Computed values

ZrPtAl (P-62m) by isotropic Eliashberg theory in PBEsol => T$_c$ (isotropic Migdal–Eliashberg) 2.4 K
ScZrN (R3m) by isotropic Eliashberg theory in PBEsol => T$_c$ (isotropic Migdal–Eliashberg) 0.0 K
rhodium indium tin selenide (Rh$_3$InSnSe$_2$) (R$\bar{3}$m) by isotropic Eliashberg theory in PBEsol => T$_c$ (isotropic Migdal–Eliashberg) 0.0 K
lanthanum palladium germanide (LaPdGe) (I4$_1$md) by isotropic Eliashberg theory in PBEsol => T$_c$ (isotropic Migdal–Eliashberg) 3.0 K